Computed values

At the r²SCAN+rVV10 level, an inhibitor layer of (tert-butyl)(dimethylamino)dimethylsilane (bound by SiMe2(tBu)(NMe2) + H* → SiC6H15* + C2H7N) on methylated a-SiO2 slab modeling SiOCH, bearing 2.8 Si-CH3 groups and 1.4 OH groups per nm² (1.45 nm² supercell) (remark: this method missed its lab check on layers' densities and losses; one more molecule would fit; one patch of a glass that a learned potential made; the slab may have a lower form) shows a reaction energy per added molecule (from 0 to 0.7 per nm²) of -1.10 eV and a reaction energy per added molecule (from 0.7 to 1.4 per nm²) of -0.34 eV.

At the r²SCAN+rVV10 level, an inhibitor layer of benzaldehyde (bound by benzaldehyde → C7H5O* + ½ H2) on bare Cu(111) (1.48 nm² cell) (remark: this method missed its lab check on layers' densities and losses; the full layer is unfavourable at 200 °C and 100 Pa; this layer may not form) shows a reaction energy per added molecule (from 4 to 4.7 per nm²) of -0.07 eV and a reaction energy per added molecule (from 4.7 to 5.4 per nm²) of 1.54 eV.

At the ωB97M-V//r²SCAN+rVV10 level, an inhibitor layer of imidazole (bound by imidazole → imidazole*) on OH-terminated amorphous Al2O3 (7.2 OH nm⁻²) (1.11 nm² supercell) (remark: r2SCAN+rVV10 missed its lab check on layers' densities and losses; one patch of a glass that a learned potential made; the slab has a lower form) shows a reaction energy per added molecule (from 0 to 0.9 per nm²) of -1.59 eV.

At the optB88-vdW on rev-vdW-DF2 geometries level, an ordered monolayer of the phosphonic acid C8H19O3P (R-PO(OH)2 → RPO3H* + H*, R = octyl, H* on a surface anion) on bare monoclinic HfO2(-111) substrate (remark: not checked against measurements; a small difference, which magnifies errors; at one density or more, a proton has passed between the heads, so the equation gives their average form; at one density or more, protons moved, so the layer isn't quite the equation's product) shows a reaction energy per added molecule (on going from 2.29 to 4.58 per nm², negative if favourable) of -2.7 eV.